Simulation summary

With DFT (r2SCAN), we obtain for Sc4Pt2Sn (space group P63/mmc) a L* value of 72, an a* (CIELAB colour) of -1, a CIELAB b* of 9 and a chroma C* of 9.

Calculations on the 121Sb Mössbauer spectrum of InSb (space group P42/mnm) with r²SCAN+rVV10 yield a δ_IS (Sb, rel. to InSb) of 0.37 mm/s, a Mössbauer quadrupole coupling of antimony of -0.26 mm/s, a V_zz at the Sb nucleus of 0.59 ×10²¹ V/m² and an EFG asymmetry parameter η at the Sb site of 0.14.